Calculated properties

We ran DFT-r2SCAN on Ag6BiSbS4Se4 (space group P1) and found that its formation enthalpy is -0.13 eV atom⁻¹.

We ran DFT-HSE06 on the neutral V_Cd defect (site 2 of 3) in trigonal Cd₃Hg₃S₅Te (space group P3m1) (36-atom simulation cell) (remark: doubtful: a missing or small moment may come from starting with too little spin, or none) and found that its calculated highest occupied to lowest unoccupied eigenvalue gap is 0.000 eV.

When an orthorhombic aluminum orthoarsenate(1 0 0) slab (space group Cmmm) (d_slab = 6.0 Å) is calculated with vdW-DF3-opt1, the ionization potential (IP) is 8.12 eV.

We ran r2SCAN+SOC on the (100) surface of Ti3TaW4 (space group Cmm2) (7.9 Å film) and found that its DOS within ~0.2 eV of E_F is 1.119 states/eV per atom.

We ran DFT-HSE06 on Mg4SnSiO8 (space group C2/m) and found that its calculated largest gap near E_F is 5.001 eV and its calculated highest occupied to lowest unoccupied eigenvalue gap is 5.001 eV.

We ran PBEsol+D3(BJ)-ATM on the neutral V_Si defect in tetragonal NpAu₂Si₂ (space group I4/mmm) (25-atom simulation cell) and found that its DOS within ~0.4 eV of E_F is 1.556 states/eV per atom, its spin polarization near the Fermi level is 77.82 %, its total magnetization of the cell is 19.43 Bohr magnetons and its largest local spin magnetic moment μ_spin is 3.572 Bohr magnetons.

We ran r2SCAN+rVV10 on the Re_In defect (site 2 of 2) in γ-indium(II) selenide (space group R3m) (1 out of 14) and found that its substitution energy E_sub is 4.21 eV.

When the Fe_Ni defect (site 1 of 3) in rhombohedral Mg₂CeNi₉ (space group R-3m) (1 out of 36) is calculated with DFT-r2SCAN, the DOS within ~0.4 eV of E_F is 0.948 states/eV per atom, the spin polarization near the Fermi level is -45.68 % and the largest local spin magnetic moment μ_spin is 2.875 Bohr magnetons.